DFT results

When an O vacancy near the interface of amorphous Al2O3 on amorphous InGa3Zn2O8 (3.0 Å into the amorphous Al2O3 from interface 1, at a site bonded to 3 Al) is calculated with HISS (remark: one site in one model; a nearby site is lower; a lower state of another sort isn't counted; a lower structure may be missing; the same calculation in HSE06 missed its lab check), the Fermi level above the amorphous InGa3Zn2O8 VBM at which charge states +2 and 0 have equal formation energy is 3.53 eV.
When the reaction RuO4 → RuO4* (in which the surface's Si-N bond parts) at a full inhibitor layer of pivalic acid (bound by tBuCOOH + NH2* → C5H9O2* + NH3; 3.4 per nm²), less one molecule per cell, on amorphous Si3N4 with 4.3 NH2 and 4.3 NH per nm² (1.16 nm² cell) is calculated with rev-vdW-DF2//r2SCAN+rVV10 (remark: not checked against measurements; from a constrained structure, not a true saddle; its edge-sharing tetrahedra may be unusually reactive; one patch of a glass that a learned potential made; the slab has a lower form), the E_TS relative to the separated reactants is 5.88 eV, the ΔE‡ (from the adsorbed state) is 6.47 eV and the inhibitor-induced shift in transition-state energy (inhibited minus uninhibited surface, each at its best site) is 5.55 eV.
When the reaction [C2H5O]* + Hf(NEtMe)4 → NEtMe* + [C2H5O]Hf(NEtMe)3 (Hf(NEtMe)4 = tetrakis(ethylmethylamido)hafnium) at a full inhibitor layer of ethanol (bound by EtOH → C2H5O* + ½ H2; 5.7 per nm²) on bare Ru(0001) (1.57 nm² cell, gas at 10 Pa) is calculated with transition-state theory on optB88-vdW//r2SCAN+rVV10 (remark: not checked against measurements; an unconfirmed saddle; with estimated vibrations), the log10[k(250 °C)/s⁻¹] for the adsorbed precursor state reacting is -10.7.
When Ti(cyclo[CCHCHCHCH])(N(CH3)2)3 adsorbed on Si-terminated C49-TiSi2(021) (axes a < c < b) is calculated with r2SCAN+rVV10//rev-vdW-DF2 (remark: the same calculation in rev-vdW-DF2 missed its lab check), the formation energy referenced to solid Ti and gas-phase CH4, NH3 and H2 is 9.08 eV.
When an O atom (bonded to 1 Ga and 3 Zn at 1.84 to 2.07 Å) in amorphous InGaZnO4 of low density (4.75 g/cm³) (defect-free, quenched sample 3) is calculated with LAK on r2SCAN geometries (remark: such values missed their lab check; a learned potential made the glass), the ¹⁷O NMR quadrupolar coupling parameter C_Q is 2.70 MHz.
When atomic O adsorbed on Mo(110) precovered with 8.9 Cl per nm² (1.12 nm² cell) is calculated with RPBE//rev-vdW-DF2 (remark: the same calculation in rev-vdW-DF2 missed its lab check on clean surfaces; the layer rearranges into a higher form than its reference, and a lower one may exist), the reaction energy of formation from gaseous H2O and gaseous H2 is -0.29 eV and the adsorption energy difference from the bare surface (positive if weaker) is 1.12 eV.
We ran optB88-vdW//rev-vdW-DF2 on the reaction Al(N(CH3)2)3* + CoCl2* → Al(N(CH3)2)3Cl* + CoCl* on Al/Co-terminated CoAl(110) (remark: this method puts whole depositions too far uphill; the program warned about an electronic state) and found that its Δ_rE for separately adsorbed species is 0.02 eV.
When tin incorporated on the zirconium sublattice in baddeleyite (zirconium oxide) (most stable configuration of each charge state) is calculated with HSE06 (remark: not checked against measurements), the change in defect formation energy at -1.5% volumetric strain under hydrostatic deformation, charge state 0 is -4 meV, the change in defect formation energy at +1.5% volumetric strain under hydrostatic deformation, charge state 0 is 0 meV, the ΔE_form (-2% biaxial strain, (001) plane, q = 0) is -99 meV, the ΔE_form (+2% biaxial strain, (001) plane, q = 0) is 66 meV, the ΔE_f (q = 0) at -1% strain under uniaxial stress along [100] is -4 meV and the ΔE_f (q = 0) at +1% strain under uniaxial stress along [100] is 5 meV.
We ran r2SCAN+rVV10 on m-phase ZrO2 (P21/c) with a germanium content of 6.25% of all cations (in-plane lattice fixed to the polar phase's (111) plane at +2% biaxial strain, most stable orientation of this phase, one Zr30Ge2O64 special quasirandom structure) and found that its effective CN of Ge is 5.7, its average bond length of Ge is 1.936 angstrom, its effective CN of Zr is 6.6, its average bond length of Zr is 2.136 angstrom, its effective CN of O is 3.3 and its average bond length of O is 2.117 angstrom.
When the gas-phase reaction Ga(nBu)Cl2 → GaHCl2 + C4H8 (C4H8: 1-butene) is calculated with ωB97M-V//PBE0-D3(BJ) (remark: not checked against measurements), the ΔH(298 K) of reaction is 120.9 kJ mol⁻¹, the Gibbs free energy change of the reaction at 298 K and 1 bar is 71 kJ mol⁻¹, the Gibbs free energy change of the reaction at 500 K and 1 bar is 34 kJ mol⁻¹ and the Gibbs free energy change of the reaction at 700 K and 1 bar is -3 kJ mol⁻¹.
We ran RPBE//rev-vdW-DF2 on CCCCC* → CCC* + C2* on Al/Ni-terminated NiAl(110) (remark: not checked against measurements) and found that its Δ_rE for separately adsorbed species is 0.36 eV.
We ran HSE06 on an arsenic substitutional in cubic carbon (C) (Fd-3m, cubic) (charge 0, spin 1/2, about C3v symmetry, nucleus: As with 4 C at 1.77 to 1.79 Å, part of the defect and with the most spin) (remark: the cell is far too small for this state; the isotropic part lacks core polarization; in a test radical the isotropic part was over 25% off the all-electron value) and found that its ⁷⁵As isotropic hyperfine coupling constant a_iso is 12.2 MHz and its ⁷⁵As dipolar hyperfine coupling A_dip (A∥ = A_iso + 2A_dip) is 31.1 MHz.
When SiClF2* → SiF2* + Cl* on the Si-terminated Mo5Si3(110) surface is calculated with optB88-vdW//rev-vdW-DF2 (remark: not checked against measurements), the Δ_rE for separately adsorbed species is -0.63 eV.
When the reaction SiH4(g) → SiH3* + H* (dissociative adsorption; SiH3 goes to the In adatom and H to the In rest atom) at an adatom and the nearest rest atom (bare In and bare In) on clean InN(0001)-2×2 with In adatoms (1.30 nm² cell) is calculated with rev-vdW-DF2//r2SCAN+rVV10 (remark: not checked against measurements; its electronic state is in doubt; other bonds change too), the reaction energy relative to the separated reactants is -0.55 eV.
When the polar dissociation of an isolated HCOOH molecule by electron impact to isomerized O2CH⁺ and H⁻ (parent molecule: formic acid) is calculated with ωB97M-V//ωB97X-D3(BJ) (remark: not checked against measurements), the 0 K thermochemical threshold energy is 11.44 eV.
We ran transition-state theory on HSE06-D3(BJ)//r2SCAN+rVV10 with a CCSD(T) cluster correction on the etch step (*O)Si(OH)3 + H2O(g) → *OH + Si(OH)4(g) (H2O breaking the last Si-O back bond, with a neighbouring group of the surface as the proton's relay; once the site has reacted with 2 H2O) on a-SiO2 (4.1 OH/nm²) (Si site, reactant r(Si-O) = 1.61, 1.61, 1.63, 1.65 Å, rupture of the 1.63 Å bond, A_cell = 1.45 nm²) (remark: r2SCAN+rVV10 missed its lab check on barriers; one patch of a glass that a learned potential made; one site of one small amorphous model; the products lie above the transition state; the surface is metastable, as it has a lower form) and found that its log10 reaction rate (s⁻¹ per free site, from gas, 1 Torr, 25 °C) is -15.3, its log10 reaction rate (s⁻¹ per free site, from gas, 1 Torr, 250 °C) is -8.6, its log10 reaction rate (s⁻¹ per free site, from gas, 1 Torr, 600 °C) is -4.9, its log10(k/s⁻¹) for barrier crossing from the adsorbed state at 25 °C is -14.8, its log10(k/s⁻¹) for barrier crossing from the adsorbed state at 250 °C is -3.9 and its log10(k/s⁻¹) for barrier crossing from the adsorbed state at 600 °C is 1.8.
When the gas-phase ion-pair formation e⁻ + SiH2(iBu) → SiH2⁻ + iBu⁺ (rearranged) + e⁻ is calculated with B2GP-PLYP-D3(BJ)//ωB97X-D3(BJ) (remark: not checked against measurements), the 0 K thermochemical threshold energy is 8.10 eV.
When interstitial Al in diamond cubic Si (Fd-3m) (charge +2, spin 1/2, about Td symmetry, nucleus: Si with 4 Si at 2.35 to 2.36 Å, 4.85 Å from the atom with the most spin, mean of 4 alike) is calculated with HSE06, the integrated spin magnetization in the atom's Voronoi volume is 0.052 electrons, the s-projected spin magnetization within the atom's PAW sphere is 0.006 electrons and the p contribution to the site's PAW-sphere spin magnetisation is 0.020 electrons.
We ran RPBE//rev-vdW-DF2 on the reaction NbH(Cp)* → Nb(Cp)* + H* on Si-terminated NbSi2(10-12) (remark: this method puts whole depositions too far uphill) and found that its Δ_rE for separately adsorbed species is -0.10 eV.
We ran rev-vdW-DF2 with HSE06 band edges on cobalt incorporated on the carbon sublattice in 4H-carborundum (P63mc, hexagonal) (Wyckoff site 2a, coordination number 4 with Si ligands, mean distance 1.89 Å, each chemical potential equal to the energy per atom of the pure element) (remark: not checked against measurements) and found that its defect formation energy at mid-gap is 4.19 eV and its equilibrium charge state for a mid-gap Fermi level is 1 e.
When the aqueous half-reaction [CrCl2(H2O)4]⁺ + e⁻ ⇌ [CrCl2(H2O)3] + H2O is calculated with r2SCAN-D4/SMD//B3LYP-D4 with no outer waters and a literature proton hydration energy (remark: the same calculation in ωB97M-V/SMD missed its lab check; the method's mean absolute error on like measurements is 0.26 V), the standard electrode potential relative to the standard hydrogen electrode (SHE) is -0.46 V.
We ran LC-ωPBE-D3(BJ)/SMD//B3LYP-D4 on the aqueous cleavage of the Si-O bond of Si(C3H7)(OH)2-OSiH3 (a cluster model of a low-k film or a silane's monolayer) by acid hydrolysis with H3O⁺ (3 further explicit waters, etchant at 1 mol/L, associative path) (remark: this method missed its lab check; probably too high, as the hydronium must stay beside the bond) and found that its overall free-energy barrier ΔG‡ (25 °C, largest climb from the reactants or any earlier minimum) is 91.1 kJ mol⁻¹ and its log10 of the pseudo-first-order Eyring rate constant per bond in s⁻¹ at 25 °C and 1 mol/L etchant is -3.2.
When an isolated neutral Be–F atom pair (lowest potential curve found, separated-atom asymptote set to zero) is calculated with scalar-relativistic ωB97M-V (remark: not checked against measurements), the interaction energy at a separation of 0.6 Å is 69.56 eV, the interaction energy at a separation of 0.7 Å is 35.90 eV, the interaction energy at a separation of 0.8 Å is 16.40 eV, the interaction energy at a separation of 0.9 Å is 5.446 eV, the interaction energy at a separation of 1 Å is -0.555 eV and the interaction energy at a separation of 1.1 Å is -3.708 eV.
We ran r2SCAN on HSE06 geometries on a pair made of the aluminum vacancy and chlorine incorporated on the oxygen sublattice in alpha-aluminium oxide (charge -1, spin 1/2, about C1 symmetry, nucleus: Al with 6 O at 1.82 to 1.99 Å, 1.93 Å from the atom with the most spin) (remark: the isotropic part lacks core polarization) and found that its a_iso(²⁷Al) is -19.7 MHz and its axial hyperfine coupling constant b of ²⁷Al with A∥ = a + 2b is 0.84 MHz.
When arsenic incorporated on the hafnium sublattice in monoclinic hafnium dioxide (spin state with total moment 0 μB for defect charge +1 and 1 μB for defect charge 0) is calculated with HISS (remark: one charge is never the lowest (negative U); from an extrapolated curve; such barriers missed their lab check, and real ones can be far lower), the classical electron-capture energy barrier from the crossing of the configuration-coordinate curves, initial charge +1 is 0.10 eV.
When a t-Hf0.5Zr0.5O2 (001) slab in vacuum (P42/nmc, 6 cation layers) (indexed on a 3.6 × 3.6 × 5.2 Å cell, Hf and Zr in alternate planes, with 1 × (3 O replaced by 2 N) on each face per 26 Å² cell) is calculated with LDA on r2SCAN+rVV10 geometries (remark: not checked against measurements; the film left that phase as it relaxed, and what it became depends on the search), the surface excess energy per unit area, averaged over the top and bottom surfaces and referenced to the crystal and free NH3 and H2O at 0 K is 4.869 J/m², the E_form referenced to monoclinic P21/c bulk and free molecular NH3 and H2O at 0 K is 1382.8 meV per cation, the ΔE_rxn for the bare film reacting with NH3 to release H2O, per 3 O exchanged for 2 N (negative = exothermic) is 5.063 eV and the abs(E_vac(top face) − E_vac(bottom face)) is 0.00 eV.
When amorphous InZnO_x (In/Zn = 1/3) (no defects, quench #1) is calculated with r2SCAN ΔSCF (remark: such values missed their lab check; a learned potential made the glass), the mean O 1s − In 3d core-level binding energy difference minus that of crystalline In2O3 is 0.01 eV and the mean O 1s − Zn 2p core-level binding energy difference minus that of crystalline ZnO is -0.57 eV.
We ran ωB97X-D3(BJ) on gaseous NbO(OMe)⁻ (quartet, anion of: methoxooxoniobium) (remark: a ground state's spin is unsure) and found that its shortest Nb–O bond length (central atom to ligand) is 1.740 angstrom, its longest Nb–O distance from the central atom to a ligand is 2.004 angstrom and its θ_O-Nb-O is 133 degrees.
When an added Al atom (bonded to 3 O at 1.93 to 2.14 Å and 3 N at 2.00 to 2.04 Å; in the electrode's outer plane that the polarization points towards) at Al on Ti's site (in the electrode's outer plane that the polarization points towards) in a stack of orthorhombic Hf0.5Zr0.5O2 between TiN(111) electrodes with 5.6 more O per nm² is calculated with PBEsol ΔSCF on r2SCAN geometries (remark: atoms' shifts narrowly missed their lab check; one small model of the interface; the oxide has a head-to-head domain wall; the oxide's binding energies are probably too high), the aluminum 2p photoelectron binding energy E_b below the Fermi level, calibrated to one experimental reference line is 75.28 eV.
When a vacancy of As next to interstitial H in zinc-blende GaAs (F-43m) (charge +1, spin 1/2, about Cs symmetry, nucleus: As with 4 Ga at 2.45 Å, 6.22 Å from the atom with the most spin) is calculated with HSE06 (remark: this charge is never the stable one), the integrated spin magnetization in the atom's Voronoi volume is 0.017 electrons, the s-projected spin magnetization within the atom's PAW sphere is 0.002 electrons and the p contribution to the site's PAW-sphere spin magnetisation is 0.007 electrons.
When Zr on Mo's site in 3R-MoS2 (R3m) is calculated with HSE06, the ZPL (e⁻ capture at q = -1) is 0.79 eV, the d_FC (electron capture, initial charge state -1) is 0.02 eV, the peak emission energy E_em for electron capture at charge -1 (if radiative) is 0.77 eV and the spectral width of the emission at T = 300 K (e⁻ capture, initial q = -1) is 0.08 eV.
When the reaction 1/2 O2(g) → O(surface) on initially unpassivated aluminum (100) surface with oxygen adsorbed to an areal density of 25.1 atoms/nm² (surface unit cell of 1.27 nm²) is calculated with rev-vdW-DF2//r2SCAN+rVV10 (remark: r2SCAN+rVV10 missed its lab check; a rebuilt layer, which a real surface needn't reach), the coverage-averaged reaction energy, 0 → this coverage is -5.02 eV and the avg. reaction energy, initial coverage 18.9 nm⁻², final coverage as stated is -5.17 eV.